Calculated properties

Formula & Symmetry & System & Functional & Remark & Energy difference ΔE with respect to the unstrained lattice [meV/atom] & Axial stress under uniaxial loading (tensile positive) [GPa] \\
\hline
W$_{2}$NiAl$_{3}$ & R$\bar{3}$m, rhombohedral & ε_[0001] = -4.5%, uniaxial & EAM (force field) & doubtful: it relaxed to a cell whose proportions differ from the given one's by over 8% & 17.89 & -8.257 \\